an As vacancy with extra Cl near the As-terminated In0.5Ga0.5As(001)/Al2O3 interface (depth 1.1 Å in the In0.5Ga0.5As, upper As-terminated (001) face against Al2O3, interface 1) was studied in HSE06 (remark: one site in one model; one charge is only metastable; the glass itself may hold the carrier; this method missed its lab check), where its +2/+1 CTL relative to the In0.5Ga0.5As VBM equals 0.82 eV.